hexagonal MgCu₅ (space group P6/mmm) was studied in WC, where its calculated band gap equals 0.0 eV.